With r2SCAN, we obtain for Fe$_{2}$NiRh$_{4}$Sn (I4/mmm, no. 139) a net spin moment of 1.24 μB per atom.